Computed values

* ThTl3, (111) film, about 11 Å thick: r2SCAN+SOC (remark: doubtful) DOS within ~0.2 eV of EF 0.392 states/eV per atom
* CdZn4O5 (Cm), neutral O vacancy (site 4 of 5), 30-atom cell: GGA-PBE average outward movement of the atoms coordinating the defect site -0.155 Å, maximum host-atom displacement 0.198 Å